Calculated properties

Compound, Space group, System, Method, Bandgap of the HSE06 calculation used as input to G0W0 [eV]
KCrSe, #129, start: HSE06, DFT (HSE06), 0.44
LiNiFe2O4, P1, start: HSE06, DFT (HSE06), 1.04